According to N12, orthorhombic PdAu4Al(010) (space group Amm2, no. 38) (d_slab = 6.0 Å) (remark: doubtful) has an electronic density of states near the Fermi level (within about 0.2 eV) of 0.278 states/eV per atom.